Relaxed structures from a DFT study of an O vacancy near the interface of orthorhombic Hf0.5Zr0.5O2(100) on amorphous Al2O3

They can include metastable forms and reference structures, such as a clean host or a free molecule. Learned potentials proposed many of the starting structures, and made any amorphous part.

A periodic cell (Al108Hf50O361Zr50, charge +2), relaxed in HSE06:
569
Lattice="11.3553 11.343 0 -11.2586 11.343 0 0 0 24.4208" pbc="T T T"
O -4.15 15.227 0.037
O 7.171 15.316 0.014
O -7.681 8.183 0.112
O 3.494 8.17 0.087
O -6.823 10.778 0.085
O 4.481 10.793 0.109
O -5.006 12.844 0.137
O 6.284 12.941 0.09
O 1.375 3.406 0.159
O -2.695 6.162 0.153
O 7.656 8.723 0.217
O -3.899 8.815 0.166
O 1.444 14.748 0.162
O -6.511 15.907 0.2
O 4.761 15.853 0.228
O -2.687 17.501 0.192
O -1.264 10.115 0.367
O 10.112 10.099 0.411
O -2.305 13.521 0.431
O -0.176 6.487 0.52
O 5.932 6.938 0.485
O -9.485 11.001 0.52
O 1.788 11.006 0.502
O 9.099 13.582 0.516
O -0.144 17.812 0.539
Zr -4.848 10.955 0.887
Zr 6.466 11.108 0.94
Zr 4.012 6.41 1.015
Zr -2.447 4.277 1.13
Zr -9.343 12.993 1.111
Zr 1.967 12.997 1.123
Zr -2.385 15.639 1.09
Zr 4.193 17.733 1.052
Zr -0.223 8.358 1.206
Zr -0.138 19.683 1.22
Hf 1.021 5.07 1.407
Hf 3.216 9.759 1.431
Hf -5.717 14.305 1.444
Hf 1.126 16.414 1.418
Hf -3.771 7.24 1.497
Hf -8.046 9.736 1.458
Hf -1.384 11.984 1.535
Hf 9.961 12.015 1.544
Hf 5.591 14.385 1.455
Hf -3.657 18.673 1.701
O -7.481 13.221 1.787
O 3.829 13.199 1.799
O -3.156 11.018 1.994
O 8.199 11.11 1.96
O -0.674 4.088 2.098
O 1.5 8.636 2.078
O -0.624 15.385 2.057
O 1.593 19.954 2.075
O -5.381 6.219 2.243
O -1.863 7.945 2.399
O 5.072 10.238 2.447
O 0.454 1.184 2.495
O 2.763 5.686 2.492
O -6.198 10.211 2.453
O 0.463 12.505 2.476
O 7.361 14.77 2.538
O 2.855 16.998 2.52
O -1.746 19.275 2.502
O -3.95 14.764 2.552
O -7.45 8.015 2.739
O 3.809 8.051 2.688
O 6.094 12.581 2.713
O -2.902 17.001 2.748
O 1.63 3.448 2.792
O -2.947 5.691 2.787
O -5.24 12.621 2.78
O 1.674 14.763 2.783
O -0.732 10.293 2.852
O -0.65 21.677 2.868
O 7.201 8.892 2.99
O -6.357 15.495 3.038
O 0.385 6.428 3.11
O -4.188 8.567 3.107
O -8.635 10.971 3.109
O 2.646 10.988 3.083
O 0.453 17.728 3.118
O -1.851 13.131 3.196
O 9.485 13.16 3.23
O 4.939 15.313 3.203
O 5.982 6.742 3.32
Zr -2.477 9.642 3.703
Zr 4.391 12.003 3.722
Zr -0.143 2.909 3.791
Zr 2.108 7.435 3.769
Zr 8.898 9.733 3.763
Zr -6.896 11.958 3.763
Zr -0.099 14.242 3.767
Zr -4.56 16.29 3.839
Zr 2.174 18.777 3.794
Zr -4.714 5.133 3.853
Hf 5.397 8.729 3.912
Hf 3.102 4.111 4.074
Hf -1.424 6.363 4.069
Hf -5.963 8.637 4.087
Hf -10.462 10.915 4.106
Hf 0.826 10.906 4.091
Hf -3.657 13.092 4.09
Hf 7.627 13.191 4.057
Hf 3.132 15.443 4.11
Hf -1.338 17.711 4.092
O -7.953 13.448 4.638
O 3.25 13.388 4.628
O -1.248 4.364 4.695
O -5.841 6.616 4.71
O 1.067 8.886 4.686
O -3.541 11.09 4.656
O 7.783 11.161 4.656
O -1.25 15.683 4.656
O 1.029 20.222 4.661
O 0.189 1.296 5.126
O 2.447 5.822 5.119
O -2.057 8.102 5.08
O -6.585 10.374 5.116
O 4.685 10.39 5.081
O 0.227 12.626 5.113
O 2.48 17.177 5.129
O -2.017 19.452 5.102
O -4.266 14.797 5.18
O 7.003 14.876 5.168
O 3.832 7.973 5.33
O 1.376 3.55 5.42
O -3.196 5.831 5.376
O -7.731 8.122 5.389
O -0.887 10.357 5.434
O -5.412 12.599 5.426
O 5.874 12.629 5.376
O 1.373 14.897 5.405
O -3.176 17.155 5.351
O -0.85 21.722 5.443
O 6.647 8.817 5.676
O -6.686 15.786 5.662
O -0.155 6.59 5.802
O -4.659 8.849 5.806
O -9.141 11.13 5.811
O 2.134 11.097 5.819
O -2.361 13.359 5.826
O 8.921 13.396 5.822
O 4.416 15.647 5.834
O -0.113 17.921 5.806
Zr -2.566 4.083 6.413
Zr -0.28 8.625 6.415
Zr -4.772 10.869 6.426
Zr 6.514 10.879 6.365
Zr -9.298 13.139 6.429
Zr 2.016 13.131 6.399
Zr -2.475 15.411 6.417
Zr 4.294 17.707 6.414
Zr -0.228 19.979 6.421
Zr 4.15 6.312 6.524
Hf 0.915 5.132 6.723
Hf -3.531 7.414 6.723
Hf -8.029 9.696 6.748
Hf 3.287 9.657 6.696
Hf -1.245 11.945 6.731
Hf 10.025 11.97 6.731
Hf -5.745 14.212 6.733
Hf 5.548 14.209 6.741
Hf 1.04 16.489 6.731
Hf -3.464 18.786 6.682
O 6.074 6.31 7.106
O -0.729 3.986 7.312
O -5.213 6.269 7.263
O 1.577 8.537 7.259
O -2.963 10.837 7.33
O 8.315 10.817 7.3
O -7.467 13.136 7.318
O 3.836 13.07 7.302
O -0.663 15.347 7.306
O 1.598 19.961 7.31
O 0.462 1.115 7.723
O 2.701 5.639 7.71
O 0.529 12.456 7.731
O -3.999 14.765 7.728
O 2.799 17.017 7.71
O -1.767 7.955 7.761
O -6.249 10.216 7.798
O 5.055 10.177 7.752
O 7.313 14.749 7.753
O -1.71 19.299 7.764
O -2.849 5.67 7.992
O 3.882 7.938 8.021
O -7.396 7.965 8.009
O -0.626 10.192 8.033
O 6.191 12.478 8.037
O -2.812 17.03 7.962
O -0.609 21.554 8.037
O 1.603 3.387 8.08
O -5.116 12.516 8.061
O 1.67 14.744 8.056
O 0.383 6.297 8.449
O -4.122 8.535 8.45
O 7.173 8.528 8.4
O -6.376 15.413 8.4
O 0.449 17.652 8.442
O -8.603 10.846 8.483
O 2.711 10.775 8.454
O -1.834 13.128 8.475
O 9.459 13.108 8.483
O 4.962 15.324 8.486
Zr -4.671 5.151 9.018
Zr 2.107 7.388 9.037
Zr 4.437 11.908 9.034
Zr -4.605 16.505 8.979
Zr 2.191 18.723 9.019
Zr -0.197 2.856 9.069
Zr -2.437 9.71 9.094
Zr 8.854 9.712 9.083
Zr -6.853 11.921 9.069
Zr -0.129 14.21 9.057
Hf -10.465 10.811 9.3
Hf 0.858 10.824 9.299
Hf 3.116 3.977 9.387
Hf -1.416 6.383 9.367
Hf -5.9 8.567 9.418
Hf 5.405 8.573 9.392
Hf -3.625 13.181 9.427
Hf 7.656 13.183 9.422
Hf 3.169 15.336 9.377
Hf -1.356 17.736 9.351
O -5.91 6.532 9.833
O 5.411 6.534 9.783
O 0.953 8.816 9.915
O 3.255 13.292 9.938
O 1.009 20.155 9.924
O -1.212 4.367 10.011
O -3.572 11.166 9.984
O 7.732 11.167 9.976
O -8.031 13.308 9.967
O -1.165 15.712 9.992
O 2.483 5.723 10.228
O 2.52 17.072 10.238
O 0.223 1.191 10.293
O 0.263 12.539 10.293
O 7.096 14.929 10.338
O -4.2 14.951 10.294
O -1.991 8.112 10.419
O -1.941 19.461 10.406
O -6.546 10.335 10.504
O 4.759 10.324 10.485
O -3.173 17.233 10.529
O -3.225 5.879 10.551
O -0.978 10.433 10.63
O 10.323 10.435 10.632
O 1.329 3.476 10.743
O 3.547 8.047 10.665
O -7.761 8.055 10.666
O -5.496 12.694 10.743
O 5.798 12.684 10.723
O 1.374 14.82 10.728
O -4.509 8.897 11.009
O 6.807 8.894 10.972
O -0.151 6.616 11.171
O -9.18 10.924 11.188
O 2.132 10.924 11.177
O -2.359 13.367 11.164
O 8.956 13.364 11.159
O -6.865 15.566 11.214
O 4.422 15.568 11.229
O -0.123 17.954 11.168
Zr 1.925 12.898 11.538
Zr 4.111 6.267 11.633
Zr -9.386 12.892 11.55
Zr -2.632 15.505 11.646
Zr 4.155 17.612 11.644
Zr -0.188 20.1 11.648
Zr -2.685 4.15 11.664
Zr -0.238 8.757 11.657
Zr -4.784 10.857 11.72
Zr 6.515 10.854 11.701
Hf 0.797 5.046 11.908
Hf 0.845 16.392 11.899
Hf -3.428 7.411 11.968
Hf -3.374 18.76 11.953
Hf -7.915 9.531 12.12
Hf 3.399 9.527 12.116
Hf 10.049 11.949 12.187
Hf -1.251 11.952 12.185
Hf 5.365 14.06 12.241
O -5.402 6.844 12.339
O 5.909 6.844 12.32
Hf -5.943 14.061 12.26
O -0.86 4.126 12.666
O 2.369 5.914 12.73
O -2.858 10.675 12.709
O 8.437 10.683 12.713
O -0.815 15.462 12.655
O 2.404 17.268 12.73
O 1.515 8.531 12.786
O -7.854 13.324 12.785
O 3.451 13.318 12.776
O 1.556 19.878 12.787
O 0.377 1.644 12.933
O 0.427 12.986 12.927
O -4.156 14.723 12.959
O 7.143 14.711 12.966
O -3 5.701 13.101
O -1.625 8.079 13.121
O -0.173 10.352 13.107
O -2.945 17.049 13.087
O -1.579 19.431 13.116
O -0.134 21.697 13.107
O -6.105 9.791 13.169
O 5.213 9.776 13.152
O 6.143 12.242 13.222
O -5.145 12.254 13.238
O -7.493 7.702 13.433
O 3.822 7.694 13.426
O -3.916 8.252 13.834
O 7.39 8.258 13.817
O -1.891 1.974 13.911
O 1.357 3.875 13.921
Al -5.681 7.801 13.891
Al 5.631 7.801 13.88
O -8.439 10.438 13.9
O 2.883 10.427 13.904
O -1.842 13.31 13.914
O 1.4 15.221 13.909
Al -0.352 2.982 13.956
Al -0.303 14.323 13.952
Al 2.154 18.502 14.049
Al 2.121 7.152 14.05
Al -2.636 9.505 14.085
Al 8.666 9.51 14.085
O 4.447 15.142 14.142
Al 2.882 2.914 14.209
Al 1.21 9.907 14.2
Al 2.921 14.248 14.201
O -6.844 15.142 14.152
Al 1.246 21.256 14.199
Al -3.348 14.071 14.373
Al 7.954 14.067 14.376
O 0.319 6.371 14.463
O 0.356 17.713 14.455
Al -3.633 5.746 14.749
Al -1.125 7.353 14.734
Al -3.571 17.078 14.737
Al -1.072 18.71 14.724
O -5.387 6.083 14.79
O 5.938 6.083 14.786
Al -4.862 11.692 14.876
Al 6.439 11.67 14.855
Al -7.098 9.946 15.011
Al 4.206 9.934 15.032
Al 4.494 5.171 15.224
Al 4.512 16.519 15.203
O 1.6 8.416 15.289
O -3.531 10.562 15.257
O 7.773 10.552 15.272
O 1.618 19.766 15.287
O -3.232 4.143 15.42
Al 0.958 4.963 15.413
O 2.769 5.804 15.37
O -1.268 9.051 15.387
O -3.162 15.485 15.427
Al 1 16.309 15.407
O 2.793 17.158 15.357
O -1.226 20.404 15.389
O -6.036 8.53 15.485
O 5.276 8.52 15.485
O -4.29 13.191 15.529
O 7.033 13.152 15.514
O -0.515 3.876 15.594
O -10.537 10.977 15.638
O 0.785 10.965 15.639
O -8.92 13.454 15.57
O 2.359 13.451 15.559
O -0.463 15.21 15.595
O -2.383 6.599 15.73
O -2.334 17.953 15.714
O -6.257 11.321 15.812
O 5.061 11.306 15.822
O -8.081 9.93 16.525
O 3.237 9.922 16.549
Al -9.6 12.24 16.512
Al 1.692 12.245 16.524
Al -0.295 9.963 16.582
Al -0.255 21.314 16.586
Al -1.954 3.996 16.659
Al -1.889 15.32 16.68
Al -3.102 10.308 16.949
O 4.471 4.909 16.983
Al -5.191 8.147 16.991
Al 6.129 8.139 16.994
Al 2.203 8.628 16.959
Al 8.199 10.309 16.97
O 4.482 16.242 16.955
Al 2.237 19.984 16.951
O 1.161 5.236 17.228
Al 7.361 13.328 17.214
Al -3.954 13.363 17.232
O 1.19 16.593 17.226
O -2.243 2.333 17.273
O -3.456 8.631 17.317
O 7.865 8.625 17.315
O -2.199 13.671 17.32
O -4.663 6.461 17.419
O -1.502 10.897 17.419
O 9.804 10.91 17.445
O -4.592 17.805 17.444
Al 2.921 5.66 17.479
Al -6.98 10.986 17.494
Al 4.332 10.985 17.513
Al 2.952 17.011 17.48
Al -2.693 18.221 17.609
O 0.467 1.389 17.746
Al -2.759 6.882 17.666
O -3.982 11.641 17.729
O 3.088 7.378 17.789
O 0.702 9.155 17.807
O 7.346 11.635 17.791
O 0.499 12.704 17.767
O 3.119 18.731 17.773
O 0.741 20.512 17.811
O -5.97 9.413 17.919
O 5.349 9.388 17.933
O -8.478 11.969 17.863
O 2.841 11.988 17.86
O 6.479 14.563 17.928
Al 5.978 16.207 17.906
O -2.344 5.081 17.991
O -4.818 14.586 18.022
Al -5.323 16.244 17.999
O -2.282 16.438 17.994
Al -1.198 1.213 18.183
Al -1.171 12.513 18.25
O -0.992 7.142 18.27
O -0.967 18.511 18.276
Al 0.206 5.848 18.602
Al 0.235 17.212 18.6
O -6.212 11.606 19.017
O 5.101 11.57 19.045
Al -9.636 12.423 19.172
Al 1.69 12.444 19.18
O 3.099 5.338 19.301
Al 0.032 8.329 19.305
O 3.138 16.7 19.3
Al 0.06 19.691 19.318
Al -4.363 11.428 19.439
O 1.202 6.994 19.499
Al 6.942 11.415 19.513
O 1.238 18.358 19.487
Al -6.32 9.232 19.605
Al 5 9.214 19.617
O 1.651 2.836 19.747
O -3.351 6.814 19.727
O 1.717 14.205 19.742
O 5.885 16.295 19.67
O -1.147 2.087 19.765
O -0.48 4.723 19.77
Al 3.046 7.244 19.767
O -8.099 9.214 19.84
O 3.217 9.202 19.835
O -1.047 13.478 19.781
O -0.434 16.109 19.797
O -5.42 16.309 19.785
Al 3.085 18.598 19.752
O -6.338 7.493 19.866
O -2.433 11.526 19.933
O -3.359 18.13 19.864
Al -2.289 5.137 19.954
O 4.977 7.482 19.967
O -10.803 11.185 19.982
O 0.539 11.19 19.98
Al -2.25 16.506 19.995
O -1.486 8.899 20.148
O 8.777 11.49 20.099
Al 3.039 3.867 20.232
Al 3.101 15.232 20.239
O -1.458 20.236 20.184
O -3.204 3.693 20.317
Al -5.028 6.47 20.34
O -4.869 9.998 20.341
O -4.416 12.937 20.331
O -6.821 14.159 20.304
O 4.484 14.164 20.313
O -3.142 15.043 20.321
Al 0.05 3.185 20.397
O 6.424 9.962 20.395
Al -6.849 12.408 20.433
O 6.826 12.967 20.37
Al 0.13 14.576 20.411
Al -4.975 14.669 20.407
Al 6.301 14.721 20.435
O -8.526 11.891 20.514
O 2.806 11.9 20.521
Al 4.497 12.408 20.461
Al 6.254 6.461 20.55
Al -1.042 10.591 20.642
Al -2.642 13.321 20.616
Al 8.619 13.304 20.65
Al -9.271 10.244 20.744
Al 2.058 10.249 20.738
Al 10.23 10.589 20.686
O 0.814 8.955 20.966
O 0.855 20.294 20.975
Al -2.426 7.698 21.135
Al -2.388 19.038 21.199
O -2.004 6.004 21.565
O -1.965 17.334 21.628
O 3.011 7.175 21.796
O 3.064 18.532 21.811
O 2.497 4.29 21.927
O -6.277 11.638 21.949
O 2.576 15.653 21.938
O 5.061 11.596 21.971
O 0.184 2.772 22.113
O -4.929 6.281 22.081
O -3.574 8.702 22.07
Al 6.324 10.21 22.148
Al -5.004 10.313 22.077
O 0.282 14.137 22.123
O 7.688 8.626 22.151
O -4.999 14.687 22.261
O 6.234 14.888 22.259
O 0.444 6.38 22.443
Al 0.252 8.139 22.404
O -8.547 10.11 22.421
O 2.79 10.096 22.41
O -1.027 10.578 22.396
O 10.29 10.565 22.438
O -2.461 13.377 22.375
O 8.761 13.427 22.424
O -5.01 17.566 22.368
Al 0.322 19.465 22.414
O -6.034 8.918 22.542
O 0.508 17.709 22.464
Al 2.096 5.903 22.606
Al 2.169 17.255 22.648
O 5.307 8.841 22.713
Al 3.579 8.549 22.787
Al -7.736 8.567 22.801
Al 1.761 2.978 22.903
O -1.455 8.007 22.914
Al 1.861 14.334 22.912
O -1.381 19.346 22.929
Al -4.757 7.805 23.11
Al -7.629 11.487 23.103
Al 3.697 11.479 23.106
Al -1.264 6.032 23.285
O -3.859 10.908 23.314
Al 7.282 13.867 23.339
Al -5.243 16.066 23.335
Al -1.213 17.385 23.319
Al -1.134 2.5 23.428
Al 6.6 7.756 23.387
Al -2.458 9.618 23.365
Al 8.868 9.579 23.449
O 7.426 10.841 23.412
O 2.792 12.95 23.393
O -8.528 12.96 23.383
Al -3.869 13.696 23.445
Al -1.045 13.836 23.395
Al 6.094 16.344 23.394
O -1.261 4.266 23.784
O 0.781 8.972 23.826
Al 0.225 10.707 23.804
O -1.229 15.595 23.775
O 0.873 20.287 23.84
Al 0.304 22.032 23.822
O -0.141 1.114 24.216
O -0.118 12.463 24.225
O 2.407 5.816 24.339
O -5.369 6.705 24.347
O 2.467 17.184 24.381
